Relaxed structures from a DFT study of the aqueous cleavage of the Zn-O bond of Zn(OH)(H2O)2-OZn(OH)(H2O)2 (a cluster model of an oxide of In, Ga, Zn or Sn, such as IGZO or ITO) by HF with H3O⁺; 3 further explicit waters, its parts already together

They can include metastable forms and fragments. Learned potentials proposed many of the starting structures.

An intermediate (1 F, 20 H, 11 O and 2 Zn atoms, charge +1, singlet), relaxed in B3LYP-D4 in a continuum of water:
34
pbc="F F F"
O -0.076 2.338 -1.716
Zn 0.611 0.347 -1.225
O -1.382 -0.427 -1.33
O 1.465 -1.578 -0.954
O 0.58 0.786 0.762
Zn -1.058 0.381 1.801
O -1.674 -1.337 1.118
O 1.975 -0.81 2.502
O -0.236 0.178 3.694
F -2.346 1.811 1.753
O -2.613 2.071 -0.836
O 0.479 -2.805 1.206
O 0.7 -0.011 -3.383
O 2.635 1.116 -1.515
H -1.029 2.398 -1.446
H -1.58 -0.891 -0.459
H -1.989 0.343 -1.328
H 1.337 -2.146 -1.729
H 1.112 -2.096 -0.177
H -2.536 -1.621 1.453
H 1.614 -1.669 2.196
H 1.672 -0.192 1.789
H -0.71 -0.431 4.283
H 0.643 -0.25 3.495
H -2.601 2.05 0.159
H -3.379 2.603 -1.095
H 0.848 1.709 0.881
H -0.063 2.509 -2.671
H 0.321 -3.76 1.178
H -0.426 -2.355 1.225
H 0.116 -0.73 -3.675
H 1.583 -0.251 -3.71
H 3.288 0.664 -0.957
H 2.72 2.056 -1.29

The products' complex (1 F, 20 H, 11 O and 2 Zn atoms, charge +1, singlet), relaxed in B3LYP-D4 in a continuum of water:
34
pbc="F F F"
O 1.225 1.435 -2.429
Zn 1.015 -0.43 -1.377
O -1.056 -0.128 -1.159
O 0.82 -2.301 -0.39
O 1.697 0.534 0.357
Zn -1.181 -0.661 2.341
O -2.178 0.992 2.384
O -1.601 -1.717 4.112
O -1.421 -1.834 0.809
F 0.742 -0.408 2.548
O -1.768 2.181 0.131
O 3.075 -0.949 -1.817
O 0.635 -1.351 -3.304
O 0.726 3.033 -0.302
H 1.039 2.177 -1.8
H -1.365 -0.787 -0.469
H -1.311 0.754 -0.788
H -0.036 -2.261 0.152
H 1.535 -2.464 0.244
H -1.913 1.539 3.138
H -2.546 -1.888 4.265
H -1.169 -2.586 4.175
H -2.142 -2.475 0.889
H 1.33 0.171 1.216
H -1.959 1.766 1.047
H -2.567 2.661 -0.131
H 1.449 1.485 0.326
H 0.587 1.535 -3.154
H 3.698 -0.472 -1.246
H 3.348 -0.737 -2.724
H -0.313 -1.368 -3.517
H 0.918 -2.279 -3.351
H 0.922 3.955 -0.079
H -0.234 2.879 -0.096

The reactants' complex (1 F, 20 H, 11 O and 2 Zn atoms, charge +1, singlet), relaxed in B3LYP-D4 in a continuum of water:
34
pbc="F F F"
O -0.433 -2.139 0.76
Zn -0.919 -0.422 1.59
O 1.503 0.739 -3.221
O 0.816 -0.572 3.025
O -0.084 1.11 0.672
Zn 0.614 0.834 -1.21
O 2.442 -0.06 -0.561
O -1.09 1.816 -2.141
O -0.305 -1.042 -1.625
F -2.742 -0.1 -1.847
O -2.864 -0.135 0.699
O -1.993 -0.323 3.384
O 2.107 -2.095 1.15
O 1.568 2.813 -1.189
H -0.348 -1.572 -0.771
H 1.334 -0.122 -3.637
H 1.111 1.389 -3.826
H 1.217 0.298 3.175
H 1.495 -1.091 2.534
H 2.999 -0.34 -1.304
H -1.846 1.158 -2.054
H -1.361 2.601 -1.641
H -1.255 -0.817 -1.808
H 1.135 -2.319 0.972
H -1.06 -2.859 0.914
H -0.69 1.863 0.66
H -3.515 -0.803 0.962
H -2.853 -0.139 -0.31
H -1.459 -0.113 4.168
H -2.744 0.293 3.398
H 2.371 -0.853 0.038
H 2.609 -2.923 1.136
H 2.333 2.886 -1.782
H 1.909 3.043 -0.309
